Calculated properties

CH₃CH(ads) → CH₃C(ads) + H(ads) on Al-terminated Al₃Ta(110) was studied in r2SCAN+rVV10//rev-vdW-DF2 (remark: the same calculation in rev-vdW-DF2 missed its lab check), where its energy barrier for the surface reaction from the adsorbed initial state equals 0.88 eV.